Task: estimate the r²SCANh, of the electrons alone, at long wavelengths result for λ-Ta2O5.
Answer: n_max − n_min 0.303 and n 2.236
Measurements on Ta2O5 (phase not stated) find a refractive index of 2.24 (single crystal, at 514.5 nm).

Q: What does PBE0 give for Ca2SiO3(CN2) (P-62m)?
A: The theoretical direct gap Eg^dir is 5.82 eV, the theoretical density is 2.59 g/cm^3 and the energy relative to the most stable decomposition products is 24 meV/atom.

Q: What does DFT (r2SCAN) give for TiCoB (Pnma)?
A: The net magnetization is 0.00 μ_B/atom.

Task: estimate the DFT (r2SCAN) result for SrYMgCoO6 (Pc) (remark: the magnetic order is undecided).
Answer: net magnetization 0.20 μ_B/atom

Task: estimate the r²SCAN+rVV10 result for Ag2CdP8 (P21/c).
Answer: formation energy per atom -0.08 eV per atom

Task: estimate the r²SCAN+rVV10 result for K2ZnSnTe4 (I-42m).
Answer: theoretical density 4.93 g/cm^3, energy relative to the most stable decomposition products -8 meV/atom and E_coh 2.90 eV per atom

Q: What does Boltzmann equation in r²SCAN+rVV10 give for Zn3CoS4 (P-43m) (temperature: 300) (remark: without scattering by spins)?
A: The average κ_lat (r2SCAN+vdW, 300 K) is 40.8 W/m-K, the smallest principal value of the lattice thermal conductivity tensor at room temperature from the Boltzmann transport equation with r²SCAN is 40.75 W/m-K and the max/min LTC anisotropy at room temperature (DFT-r2SCAN + BTE) is 1.00.

Q: What does DFT (r2SCAN) give for the NaPbMgInSe4 (110) surface (Imma)?
A: The E_surf is 0.29 J/m^2.

Task: estimate the DFT (PBEsol) result for Ac2O3 (C2/m).
Answer: formation energy per atom -3.34 eV per atom

Task: estimate the DFT (r2SCAN) result for BaLaZnTl (F-43m).
Answer: K0 36 GPa

Q: What does r²SCAN+U give for Be3Fe2Si6O18 (P6/mcc)?
A: The atomic volume is 12.2 Å^3/atom.

Q: What does r²SCAN+rVV10 give for the Au2Bi3 (21-30) surface (P63/mmc) (remark: perhaps lowered by a distortion)?
A: The E_surf is 0.59 J/m^2.

Q: What does r²SCAN+rVV10 give for NaLi5P2 (P4/mmm)?
A: The K0 is 45 GPa.

Task: estimate the r²SCAN+rVV10 result for GeIrSe (P21/c).
Answer: elastic shear modulus 97 GPa and modulus of elasticity in tension 240 GPa

Q: What does DFT-LDA give for Zr2H3S2 (R3m)?
A: The repulsive spin-fluctuation interaction strength μs is 0.28.

Q: What does DFT (r2SCAN) give for the (321) surface of ReRu3Si4 (Im-3m)?
A: The E_surf is 2.23 J/m^2.

Q: What does hybrid DFT (HSE06) give for MgSi2P2Cl2 (R-3m)?
A: The theoretical band-gap energy is 1.60 eV.

Task: estimate the r²SCAN+U result for CuAuO2 (P21/c) (temperature: 300).
Answer: lattice thermal conductivity along the c axis at room temperature (BTE, r2SCAN+U) 14.93 W/m-K

Task: estimate the DFT (r2SCAN) result for the MgBeSi (100) surface (F-43m).
Answer: E_surf 1.26 J/m^2

Q: What does linear response in r²SCAN give for Ti3NbN4 (P63/mmc) (spin-orbit: if heavy)?
A: The electron-phonon coupling parameter λel-ph is 0.88.

Q: What does DFT (r2SCAN) give for V3O7 (I4/mmm) (remark: the magnetic order is undecided)?
A: The largest local moment is 0.82 μB, the magnetic polarization J is 0.10 T, the absolute spin polarisation at the Fermi level is 89 % and the lowest energy among non-FM spin configurations, referenced to FM is 1 meV per magnetic atom.

Q: What does the RPA on the rivals' mixture (on r²SCAN's orbitals) give for CsK2P (Fm-3m)?
A: The RPA energy relative to competing phases is 18 meV/atom.

Task: estimate the r²SCAN+U result for BiNiO3 (P212121).
Answer: elastic shear modulus 61.8 GPa and modulus of elasticity in tension 160 GPa

Q: What does hybrid DFT (HSE06) give for Ca3LaHfTaO9 (P21/c)?
A: The theoretical direct gap Eg^dir is 5.14 eV.